Pd/Rh(111) surface alloy with 0.25 ML Pd in the top layer; PBEsol (remark: the added element's arrangement is assumed); work function: 5.28 eV
the gas-phase abstraction SiF4 + SiH3 → SiF3 + SiH3F; transition-state theory with Eckart tunneling on ωB97M-V//ωB97X-D3(BJ); log10 of the reaction probability per collision (100 °C, high-pressure limit): -19.7; log10 of the reaction probability per collision (200 °C, high-pressure limit): -16.2; log10 of the reaction probability per collision (300 °C, high-pressure limit): -13.9; log10 of the reaction probability per collision (400 °C, high-pressure limit): -12.3
Al3Li in Pm-3m, randomly placed Li atoms on Al sites, 5.8 per 100 lattice sites, or 8% of the Al sites; r2SCAN on PBEsol geometries; density of states at the Fermi level: 0.31 states/(eV atom)
hydrogen-terminated Si(110) surface, reaction GeH3SiH3(g) + H* → SiH3* + GeH4(g) (exchange with a surface group; the molecule's Si atom gives one of its own H atoms to the leaving group, and takes the surface's) at a surface Si atom, lateral cell size 1.25 nm²; r2SCAN+rVV10 (remark: not checked against measurements); activation barrier (from the adsorbed state): 1.97 eV; transition-state energy (relative to the separated reactants): 1.73 eV; reverse barrier (from the adsorbed products): 1.93 eV; overall barrier (largest rise from any state to a later one, desorption included): 1.97 eV
free-standing α-Al$_2$O$_3$(10$\bar{1}$0) thin film (corundum, R$\bar{3}$c, 12 cation layers), indexed in a 4.8 × 4.8 × 13.0 Å basis, double-sided H$_2$O adsorption, 2 per side per 62 Å² cell; r2SCAN+rVV10 (remark: not checked against measurements); mean cation Bader charge in cation layer 1 (counted from the surface, mean of both faces): 2.50 e; mean cation Bader charge in cation layer 2 (counted from the surface, mean of both faces): 2.51 e; mean cation Bader charge in cation layer 3 (counted from the surface, mean of both faces): 2.52 e; mean cation Bader charge in cation layer 4 (counted from the surface, mean of both faces): 2.52 e; mean cation Bader charge in cation layer 5 (counted from the surface, mean of both faces): 2.52 e; mean cation Bader charge in cation layer 6 (counted from the surface, mean of both faces): 2.52 e
gallium(III) nitride, Vac$_{Ga}$-B$_{Ga}$ complex, total spin moment of 3 μB in the 0 charge state and 2 μB in the -1 charge state, with a metastable structure in the -1 charge state; DD-r2SCAN (remark: the spin is unsure; the carrier changes its orbital on the way; such barriers missed their lab check, and real ones can be far lower); Marcus capture barrier (electron capture at charge 0): 0.87 eV
H at the Σ7(321)[$\bar{1}$11] symmetric tilt GB in bcc Mo, interstitial, 1.08 solute atoms/nm²; r2SCAN + Landauer transport (remark: this method missed its lab check on pure metals' clean boundaries; may not be converged); specific resistance added to the clean boundary's: 0.001 fΩ m²; specific resistance: 0.767 fΩ m²; mean electron reflection probability: 47.8 %; Landauer conductance per area: 0.6224 ×10¹⁵ S/m²
isolated neutral Zn–Cd atom pair, lowest electronic state found, positive when Cd carries the partial positive charge; scalar-relativistic r2SCAN; dipole moment (0.8 Å apart): -1.18 D; dipole moment (0.9 Å apart): -0.70 D; dipole moment (1 Å apart): -0.41 D; dipole moment (1.1 Å apart): 0.01 D; dipole moment (1.2 Å apart): -0.11 D; dipole moment (1.3 Å apart): -0.02 D